Calculated properties

B3LYP run on Ba6Se4S (C2/m) (remark: doubtful: it includes the strain energy of another functional's geometry) finished: formation energy referenced to the C2/m phases of Ba₆S₅ and Ba₆Se₅ = 2.955 meV per atom